Formula  Case  Method  Remark  Closest bonding distance of adsorbate S to surface W [Å]
HexSH adsorbed on W(110), with half a layer of O in threefold hollows (2×1)  molecular adsorbate, areal density 0.88 nm⁻²  vdW-DF2  at best metastable, as a reacted form is lower in r2SCAN+rVV10  2.73